Within GGA-PBEsol, the point defect Vac_Mg× in Mg₂Pt₃Pd₈ (space group P1̄, #2) (26-atom cell) is found to have a density of states within about 0.4 eV of the Fermi level of 1.189 states/eV per atom.

Within HSE, Zr₃AlO (space group Cmcm, #63) is found to have a density of states within about 0.4 eV of the Fermi level of 0.432 states/eV per atom.

Ca₂GaAl (space group Cmcm, #63) was studied in r2SCAN-L, where its density of states within about 0.4 eV of the Fermi level equals 0.600 states/eV per atom.

Within AM05, TiAl₃ (titanium trialuminide) (space group I4/mmm, #139) is found to have a density of states within about 0.4 eV of the Fermi level of 0.386 states/eV per atom.

Zr₅CdPb₃ (space group P6₃/mcm, #193) was studied in OFR2, where its density of states within about 0.4 eV of the Fermi level equals 0.772 states/eV per atom.

The point defect Ag_In (9-fold site) in Sr₂In₃ (space group C2/m, #12) (1 in 18) was studied in r²SCAN, where its density of states within about 0.4 eV of the Fermi level equals 0.661 states/eV per atom.

The point defect Oᵢ× in Ag₄Cu₃ (space group I4mm, #107) (35-atom cell) was studied in HSE, where its density of states within about 0.4 eV of the Fermi level equals 0.209 states/eV per atom.

VHfNbC₃ (space group P3m1, #156) was studied in optPBE-vdW, where its density of states within about 0.4 eV of the Fermi level equals 0.347 states/eV per atom.

Within GGA-PBEsol, C substituting for B (site 2 of 2) in TaNb2AlB8 (space group P6/mmm) (1 in 32) is found to have a density of states within about 0.4 eV of the Fermi level of 0.259 states/eV per atom.

Within SOGGA11, the point defect Ga_Al (site 8 of 15) in Co₄Al₁₃ (space group Pnnm, #58) (1 in 78) is found to have a density of states within about 0.4 eV of the Fermi level of 0.310 states/eV per atom.

TaNiSi (space group Pnma, #62) was studied in r²SCAN, where its density of states within about 0.4 eV of the Fermi level equals 0.542 states/eV per atom.

Hf₂Zn (space group I4/mmm, #139) was studied in N12, where its density of states within about 0.4 eV of the Fermi level equals 0.727 states/eV per atom.

Si substituting for As in a sheet of MnAsS4 (1 in 6) was studied in BEEF-vdW, where its density of states within about 0.4 eV of the Fermi level equals 0.235 states/eV per atom, its spin polarisation near the Fermi level equals -32.68 %, its net spin moment of the cell equals 13.42 μB and its largest spin moment on one atom equals 2.594 μB.

TiPdGe (space group P6̄2m, #189) was studied in TASK, where its density of states within about 0.4 eV of the Fermi level equals 0.515 states/eV per atom.

The point defect Vac_Ti× in TiPdNiAl (space group F4̄3m, #216) (32-atom cell) was studied in GGA-PBEsol, where its density of states within about 0.4 eV of the Fermi level equals 0.684 states/eV per atom.

The point defect Si_Ge in MnFeGe (space group Pnma, #62) (12.5% Si) was studied in HISS, where its density of states within about 0.4 eV of the Fermi level equals 0.297 states/eV per atom, its spin polarisation near the Fermi level equals -1.13 %, its net spin moment of the cell equals 46.36 μB and its largest spin moment on one atom equals 3.795 μB.

The point defect Cᵢ× in LaSc₂NO₂ (space group P3̄m1, #164) (54-atom cell) was studied in r²SCAN, where its density of states within about 0.4 eV of the Fermi level equals 0.215 states/eV per atom.

Within GGA-PBEsol, Mg2Pd3Sb (space group P-3m1) is found to have a density of states within about 0.4 eV of the Fermi level of 0.346 states/eV per atom, a shear modulus (Hill average) of 34.83 GPa, a Young's modulus (Hill average) of 95.08 GPa, an elastic constant C11 of 184.9 GPa, an elastic constant C12 of 90.21 GPa and an elastic constant C13 of 75.31 GPa.

Within BEEF-vdW, the point defect In_Mg (next to 8 Pt and 4 Zn) in Mg₃Pt₄Zn (space group C2/m, #12) (1 in 12) (remark: doubtful) is found to have a density of states within about 0.4 eV of the Fermi level of 0.247 states/eV per atom.

The point defect Hf_Sc (next to 3 In, 3 Sb and 2 Sc) in Sc₁₀In₃Sb₃ (space group P6̄2m, #189) (1 in 20) was studied in HISS, where its density of states within about 0.4 eV of the Fermi level equals 0.480 states/eV per atom.

Within r²SCAN, the point defect Vac_Sb× (10-fold site) in Au₃In₄Sb₂ (space group P3m1, #156) (36-atom cell) is found to have a density of states within about 0.4 eV of the Fermi level of 0.351 states/eV per atom.

The point defect Ni_Pd (9-fold site) in CaPd₄Ga₆ (space group P6̄m2, #187) (1 in 12) was studied in r²SCAN, where its density of states within about 0.4 eV of the Fermi level equals 0.336 states/eV per atom.

The point defect S_C (next to 2 Hf, 3 Ta and 1 V) in HfTa₄VC₄ (space group P2/m, #10) (1 in 16) was studied in HISS, where its density of states within about 0.4 eV of the Fermi level equals 0.262 states/eV per atom.

TaIr₈Al₂₇ (space group C2/m, #12) (middle pair) was studied in r²SCAN, where its density of states within about 0.4 eV of the Fermi level equals 0.176 states/eV per atom and its interaction energy of the pair (negative for attraction) equals 0.560 eV.

Within SCAN, VSe (vanadium monoselenide) (space group Pnma, #62) is found to have a density of states within about 0.4 eV of the Fermi level of 0.758 states/eV per atom.

Ru₄Rh₅ (space group I4/mmm, #139) was studied in HSE, where its density of states within about 0.4 eV of the Fermi level equals 0.742 states/eV per atom.

Within r²SCAN, the point defect As_Ge in BaPdSiGe₂ (space group I4mm, #107) (1 in 10) is found to have a density of states within about 0.4 eV of the Fermi level of 0.340 states/eV per atom.

Within GGA-PBEsol, the point defect Hf_Rh× in Hf₂RhNiCu₂Al₂ (space group P4̄m2, #115) (32-atom cell) is found to have a density of states within about 0.4 eV of the Fermi level of 0.576 states/eV per atom.

The point defect Cu_Al× in IrCuAl₂ (space group Fm3̄m, #225) (32-atom cell) was studied in MS-PBEl, where its density of states within about 0.4 eV of the Fermi level equals 0.355 states/eV per atom.

Within GGA-PBEsol, the point defect Neᵢ× in ZrWO₄ (space group I4₁/amd, #141) (24-atom cell) is found to have a density of states within about 0.4 eV of the Fermi level of 0.617 states/eV per atom.

The point defect Vac_Mg× in MgPd₂Ag (space group P4/mmm, #123) (32-atom cell) was studied in rev-vdW-DF2, where its density of states within about 0.4 eV of the Fermi level equals 0.422 states/eV per atom.

The point defect Li_Zn in NbPd₅Zn (space group P4/mmm, #123) (1 in 4) was studied in r²SCAN, where its density of states within about 0.4 eV of the Fermi level equals 0.322 states/eV per atom.